cubic GeC7 (space group P-43m) by OFR2 (remark: doubtful: it includes the strain energy of another functional's geometry) -> ΔH_mix from the Fd-3m end members Ge and C 654.6 meV per atom